Computed values

Random substitution of tungsten by sulfur in tungsten (W) (space group Im$\bar{3}$m, No. 229) (3.0 per 100 lattice sites, atoms at rest, averaged over directions) was studied in PBEsol + Kubo-Greenwood (remark: spin-orbit coupling, which is left out, would probably raise it), where its residual (zero-temperature) resistivity equals 34.3 μΩ·cm and its specific residual resistivity of the defects ρ$_0$/c equals 11 μΩ cm per % of sites.

the reaction NO* → N* + O* on Si/Ti-terminated Ti5Si3(0001) was studied in harmonic transition-state theory on RPBE//rev-vdW-DF2 (remark: the program warned about an electronic state), where its log₁₀ of the forward rate constant k$_f$ (s⁻¹) at 200 °C equals 12.5, its log₁₀ of the forward rate constant k$_f$ (s⁻¹) at 300 °C equals 12.6 and its log₁₀ of the forward rate constant k$_f$ (s⁻¹) at 400 °C equals 12.7.

The band of the symmetric N-C stretch of CH3 bonded to N (2 modes per cell) at the reacting site after the step O-Mo(NMe2)3* → O-MoH(NMe2)2* + MeN=CH2 (earlier: Mo(NMe2)4 binds at O-H and loses NMe2 as HNMe2) on α-cristobalite SiO2(101) with 4.9 single silanols per nm² (1.6 nm² cell) was studied in rev-vdW-DF2 (remark: the product may have lower forms), where its mean bond distance of the stretching bonds equals 1.464 Å.

Within HSE06 on r²SCAN geometries, a Ga atom (neighbours O at 1.79, 1.85, 1.86 and 1.99 Å; nearest metal Ga at 2.84 Å; 2.8 Å from the defect) at an O vacancy (charge +2; the missing O was bonded to 3 Ga; nearest metals Ga at 1.8 Å, Ga at 2.1 Å, Ga at 2.8 Å, In at 3.1 Å and Ga at 3.5 Å) in amorphous In-Ga oxide (In:Ga = 1:2) (remark: such values missed their lab check; a learned potential made the glass) is found to have a quadrupole interaction constant C_Q of the ⁷¹Ga nucleus of 30.6 MHz and an EFG asymmetry parameter η of 0.38.

Within RPBE on rescaled r²SCAN geometries, an additional N atom in a-TaC (in one cell, at the most stable site, with nearby atoms Ta 2.08, Ta 2.15, Ta 2.16, Ta 2.26, Ta 2.39 Å away, without zero-point energy) (remark: not checked against measurements; a cell of the glass isn't fully settled; a learned potential made the glass) is found to have a lowest site solution energy per atom referenced to gaseous N$_2$ of -0.88 eV.

The reaction O-H* + O-SiH(NMe2)2* → (O)2SiH(NMe2)* + HNMe2 (later ligand exchange; following O-H* + SiH(NMe2)3 → O-SiH(NMe2)2* + HNMe2; the grafted Si is bonded to one O of the surface) on hydroxylated monoclinic HfO$_2$($\bar{1}$11) surface bearing 2.3 terminal OH and 2.3 bridging OH per nm² (1.31 nm² cell) was studied in rev-vdW-DF2//r²SCAN+rVV10 (remark: r2SCAN+rVV10 missed its lab check on barriers; a higher saddle may lie on the way; other bonds change too), where its reaction barrier equals 0.93 eV.

Within r²SCAN+rVV10, the (0001) surface of α (corundum, R-3c) Ga2O3 (with water at a chemical potential of -1.5 eV from a free molecule's energy at 0 K, lowest termination found) (remark: not checked against measurements) is found to have a γ$_{surf}$ of 1.50 J/m2 and a H2O coverage of 0 H2O per nm².

Within r²SCAN, an O atom (bonded to 2 Ga and 2 Zn; 3.74 Å from the defect) at an O vacancy (charge 0; the missing O was bonded to 1 Ga and 3 Zn; nearest metals Ga at 1.5 Å, Zn at 1.6 Å, Zn at 2.7 Å, Zn at 2.8 Å and Zn at 3.1 Å) in amorphous Ga-Zn oxide (Ga:Zn = 1:5) (remark: not checked against measurements; a learned potential made the glass; with the core hole its sign may differ) is found to have an initial-state O 1s core-level shift (CLS) from the mean O binding energy in the defect-free film of 0.89 eV and an O 1s binding energy shift in the initial-state approximation, relative to the same atom without the defect of 0.12 eV.

Within PBEsol ΔSCF on r²SCAN+rVV10 geometries, a C atom (bonded to 3 H and N; one of 6 alike) of intact adsorbed HfCp(NMe2)3 on clean (100) surface of germanium with p(2×2) ordering of buckled dimers (coverage 0.78 per nm²) (remark: its lab check passed, but had no case like this; partly dissociated, with a bond stretched by over 18%) is found to have a C 1s binding energy (referenced to the vacuum level of the adsorbate-free surface, calibrated to one measured line) of 290.35 eV.

Within transition-state theory on HSE06-D3(BJ)//r²SCAN+rVV10, the etch step CF3I(g) → CF2 (on 1 Al) + F (on 1 Al) + I (on 1 Al), where the CF2 is held only through its F, with no bond from its C to the surface (CF3I breaking its C-I bond) on bare AlN(10$\bar{1}$0) slab (0.93 nm² cell) (remark: not checked against measurements) is found to have a log10 of the reaction rate per free site in s⁻¹ from the gas phase at 1 Torr and 600 °C of 1.4, a log10 of the rate constant in s⁻¹ for reaction from the adsorbed state at 25 °C of -7.6, a log10 of the rate constant in s⁻¹ for reaction from the adsorbed state at 250 °C of 1.1 and a log10 of the rate constant in s⁻¹ for reaction from the adsorbed state at 600 °C of 5.7.

Within r²SCAN+rVV10, a shorted capacitor of tetragonal (P4mm) PbZr0.5Ti0.5O3 (001) between Rh-ended RhAl(001) electrodes (17 cation planes thick, ending in (Zr,Ti)O2, ordered alloy, CsCl-type RhAl strained to fit the film, abrupt single-domain model) (remark: not checked against measurements; the electrode is strained by up to 5.2%; carriers spilled into the film in r2SCAN+rVV10, so barriers and fields reflect a pinned band edge, not the interface) is found to have a zero-field out-of-plane polarisation of the structure at the centre of the film of 74.2 μC/cm2 and an electric displacement D at the film center of 71.8 μC/cm2.

Within r²SCAN with HSE06 band edges, a substitutional iridium impurity at the lead site ($\mathrm{Ir_{Pb}}$) in PZT 50/50 (Pb$_2$ZrTiO$_6$) (space group R3m, No. 160) (on the 3a site with 9 O neighbours at a mean 2.77 Å) (remark: a lower state may be missing; a further charge may be stable) is found to have a max. stable charge state q of 4 e and a lowest charge state that is stable of -1 e.

Within r²SCAN+rVV10//rev-vdW-DF2, (CH$_3$)$_3$CNH$_2$(ads) on PF$_3$-precovered Rh(111) with a PF$_3$ areal density of 3.0 × 10^14 cm⁻² (1.01 nm² cell) (remark: the same calculation in rev-vdW-DF2 missed its lab check on clean surfaces; the slab's lower magnetic state isn't used) is found to have an adsorption energy E$_{ads}$ (negative = bound) of -1.91 eV and a ΔΔE_ads vs. clean surface (positive = weaker binding) of -0.24 eV.

Within HSE06 on r²SCAN+rVV10 geometries, Mg-Ti co-doped wurtzite GaN with 8.33% Mg and 8.33% Ti on the cation sites ((0001) film at +2% biaxial strain, one quasi-random Ga40Mg4Ti4N48 cell, lowest unconstrained path found for polarization reversal in 48 formula units) is found to have a calculated electronic band gap (at the transition state) of 2.87 eV.

Within r²SCAN, Si dangling-bond defect of the Si_2O≡Si type near the interface of HfO$_2$ on Si(001) (0.4 Å into the Si from interface 1, the upper (001) face of Si against HfO2, total charge 0, reaction: Si-H + NH3 → Si-NH2 + H2) (remark: one path at one site in one model; the products have a lower arrangement; not checked against measurements) is found to have a relative energy of the final state (zero = neutral passivated site alone + NH$_3$ gas) of 0.12 eV.

Within r²SCAN on HSE06 geometries, the magnesium–nitrogen complex ($\mathrm{Mg_{Al}}$–$\mathrm{N_{O}}$) in alpha-alumina (charge +1, spin 1/2, about C1 symmetry, nucleus: N with 1 O at 1.42 Å, 2 Al at 1.93 to 2.06 Å and 1 Mg at 2.15 Å, part of the defect and with the most spin) is found to have a ¹⁴N quadrupole coupling constant e²qQ/h of -7.55 MHz and a net spin within the atom's Voronoi cell of 0.718 electrons.

Within RPBE, beryllium oxide (BeO) (space group P6$_3$mc, No. 186) (wurtzite structure, in shear on (0001) along [2-1-10], other stresses relaxed) (remark: not checked against measurements) is found to have a γ$_{eng}$ at τ$_{peak}$ of 31.5 %.

An added F atom (bonded to 1 Si at 1.60 Å; 0.5 Å into the amorphous SiO2 from the interface) at a Si dangling bond (backed by three Si, a centre of the Pb family) with added F (charge 0; 0.1 Å into the Si from the interface) in a stack of SiO2 on Si(110) was studied in HSE (remark: one small model of the interface), where its ground-state F partial charge from intrinsic atomic orbitals equals -0.53 e.

Within r²SCAN on HSE06 geometries, Tc on In's site in bixbyite In2O3 (space group Ia-3) (charge +3, spin 1/2, on the In site with 6 O at a mean 2.19 Å, about C2 symmetry, nucleus: O with 4 In at 2.12 to 2.24 Å, 4.2 Å from the atom with the most spin, mean of 2 alike) is found to have an eQV_zz/h at the ¹⁷O nucleus of -1.14 MHz and a net spin within the atom's Voronoi cell of 0.008 electrons.

Within PBEsol on rescaled r²SCAN geometries, an additional B atom in a-Ti$_{35}$Al$_{15}$N$_{50}$ (in one cell, at the most stable site, with nearby atoms N 1.44, N 1.46, N 1.53, Ti 2.39, Al 2.41 Å away, without zero-point energy) (remark: not checked against measurements; the glass itself settled at a site, which makes this unsure; a most stable site has a host atom moved to another place, and a lower one may have been missed; a learned potential made the glass) is found to have a dissolution energy at the most stable site, per atom, with α-rhombohedral B as reference of -1.48 eV.

Within DFT-LDA, polar orthorhombic (Pca21) Hf0.75Zr0.25O2 with Al on 6.25% of the cation sites and compensating vacancies on 1.56% of the O sites (stress-free, one quasi-random Hf23Zr7Al2O63 cell, lowest unconstrained path found for polarization reversal in 32 formula units) (remark: not checked against measurements) is found to have a ferroelectric switching barrier of 31.8 meV per formula unit.

Within PBEsol ΔSCF on HSE06+D3(BJ) geometries, a Si atom (bonded to 3 O at 1.62 to 1.66 Å and 1 Si at 2.35 Å; 1.6 Å from the defect's centre; 3.1 Å into the amorphous SiO2 from the interface) at an O vacancy (charge 0; 1.8 Å into the amorphous SiO2 from the interface) in a stack of a-SiO$_2$ on monolayer MoS$_2$ (remark: atoms' shifts narrowly missed their lab check; one small model of the interface; the frozen core made Si's shifts 12% too large in test molecules) is found to have a Si 2p core-level shift with respect to the mean binding energy in the interior of a-SiO$_2$ without the defect of -0.78 eV, an initial-state (IS) core-level shift ΔE$_{IS}$ of Si 2p, with the mean binding energy inside the defect-free amorphous SiO$_2$ taken as zero of -0.19 eV and a core-hole relaxation contribution to the Si 2p chemical shift vs. the defect-free a-SiO$_2$ interior average of -0.59 eV.

The reaction Al* + THF(g) → Al(THF)* at a top Al atom (originally bonded to 6 F) on six-coordinate site of α-AlF$_3$(01$\bar{1}$2) (1.92 nm² cell) was studied in r²SCAN+rVV10 (remark: not checked against measurements; a state may be metastable), where its ΔE$_{uptake}$ of the ligand equals -1.86 eV.

An O atom (bonded to 3 Ga at 1.85 to 1.98 Å) in a-In–Ga–Zn–O with cation ratio In:Ga:Zn = 1:4:1 (defect-free, quenched sample 8) was studied in LAK on r²SCAN geometries (remark: such values missed their lab check; a learned potential made the glass), where its ¹⁷O C_Q equals 5.73 MHz.